| Crystal | System | Functional | Remark | Thermochemical threshold energy at 0 K [eV] |
|---|---|---|---|---|
| NC4H8⁺ (isomerized) + Si + 2e⁻ channel in electron-impact ionization of gas-phase Si(NC4H8) | ligand: pyrrolidino | PBE0-D3(BJ)//ωB97X-D3(BJ) | not checked against measurements | 9.09 |
| gas-phase ion-pair formation e⁻ + As(OEt) → As⁻ + OEt⁺ (rearranged) + e⁻ | - | r2SCAN-D4//ωB97X-D3(BJ) | not checked against measurements | 8.23 |
| Se(OH)⁻ formation through loss of neutral OH in DEA to gaseous Se(OH)2 | - | PBE0-D3(BJ)//ωB97X-D3(BJ) | not checked against measurements | 1.13 |
| e + PHF2 → F + PHF+ + 2e (dissociative ionization, gas phase) | - | ωB97M-V//ωB97X-D3(BJ) | not checked against measurements | 14.47 |